First-principles data

Crystal & Symmetry & System & Method & Remark & Formation energy [eV] \\
\hline
ScRhCoSi₂ & I4̄m2 & neutral rhodium antisite on the cobalt site (RhCo), 25-atom supercell, referenced to the pure elements & PET-OMat-S (machine-learned potential) & - & -0.66 \\
Pt₃Cu₈ & C2/m & neutral copper antisite on the platinum site (CuPt) (next to 11 Cu and 1 Pt), Pt-rich environment, 33 atoms per supercell & HSE06 & doubtful: it includes the strain energy of another functional's geometry & 0.59 \\
NbW2Mo8 & C2/m & neutral C interstitial, 33-atom cell, from the pure elements & PET-MAD-S 1.6 (machine-learned potential) & - & 1.11 \\
Y₃N₂ & R3̄m & neutral native nitrogen interstitial (Nᵢ), N-rich environment, 35 atoms per supercell & PBEsol & - & -3.18 \\
MgCu₉In₂ & C2/m & neutral carbon in an interstitial position (Cᵢ), 36-atom supercell, referenced to the pure elements & HSE06 & doubtful: it includes the strain energy of another functional's geometry & 2.74 \\
NbMo2Se2Te4 & P3m1 & neutral Te vacancy (site 3 of 4), 36-atom cell, from the pure elements & mBEEF & doubtful: it includes the strain energy of another functional's geometry & 2.47 \\
In₃GaP₃Sb & Amm2 & neutral native gallium interstitial (Gaᵢ), 32-atom supercell, referenced to the pure elements & PBEsol & - & 2.01 \\
Ta3V8Au & P3m1 & neutral Ta vacancy (next to 1 Au, 3 Ta and 12 V), 36-atom cell, from the pure elements & HSE06 & doubtful: it includes the strain energy of another functional's geometry & 5.63 \\
K₅F₄Cl & R3̄m & neutral chlorine-site vacancy (VCl), 40-atom supercell, referenced to the pure elements & SevenNet-0 (machine-learned potential) & - & 1.86 \\
TaNbInC & P-6m2 & neutral C vacancy, 32-atom cell, from the pure elements & PET-OMat-S (machine-learned potential) & - & 2.56 \\
Sc₅AsSe₄ & Immm & neutral selenium antisite on the scandium site (SeSc) (site 2 of 3), 30-atom supercell, referenced to the pure elements & r²SCAN+D3(BJ)-ATM+SOC & doubtful: it includes the strain energy of another functional's geometry & 2.01 \\
TaNb₂Mo₂Si₁₀ & Fmmm & neutral molybdenum-site vacancy (VMo), 45-atom supercell, referenced to the pure elements & PBEsol & - & 4.89 \\
La₂NiTiO₆ & R3̄ & neutral lithium in an interstitial position (Liᵢ), 30-atom supercell, referenced to the pure elements & r²SCAN & not the ground state & 2.01 \\
CaCu₂Zn₂ & I4/mmm & neutral calcium-site vacancy (VCa), 25-atom supercell, referenced to the pure elements & HSE06 & doubtful: it includes the strain energy of another functional's geometry & 2.87 \\
HfTaNbC₃ & P4mm & neutral carbon-site vacancy (VC) (next to 1 Hf, 4 Nb and 1 Ta), 48-atom supercell, referenced to the pure elements & r²SCAN+SOC & doubtful: it includes the strain energy of another functional's geometry & 0.74 \\
MnFeGa₁₂ & Amm2 & neutral gallium-site vacancy (VGa) (next to 2 Fe and 9 Ga), 28-atom supercell, referenced to the pure elements & r²SCAN & - & 0.17 \\